Computed values

Ba4CaO5 [I4/mmm], +0.8% biaxial strain in the (100) plane by PET-OMat-S+D3(BJ) (machine-learned potential) => volume per atom 20.5 Å3/atom